Simulation summary

Pd₃Au₇ intermetallic (space group C2/m), neutral vacancy on the palladium sublattice (VPd) (next to 12 Au), 30-atom cell by r²SCAN => mean radial displacement of the defect's first coordination shell (positive outward) -0.032 angstrom, max. displacement of host atoms 0.045 angstrom
Ti₆CN₂O₃ (space group C2/m), (100) surface, 12.8 Å film by HSE12 (remark: doubtful: it includes the strain energy of another functional's geometry) => E_surf 1.51 J/m²
Cs₃SO₄F (space group P-43m), chlorine-on-fluorine substitution (ClF), 1 in 4 by CAM-B3LYP => calculated largest energy gap near the Fermi level 9.079 eV, calculated energy of the lowest unoccupied state relative to the highest occupied state 9.079 eV
InSbSe (space group Cm), 2D sheet, 1 layer by HSE03 (remark: doubtful) => electron affinity χ 3.66 eV